Simulation summary

We ran MACE-MPA-0 (machine-learned potential) on P on the S site (P(S)) (next to 2 Hg and 2 Mn) in MnHg2S3 (I-4m2) (1 in every 12 substituted) and found that its substitutional energy is 1.02 eV.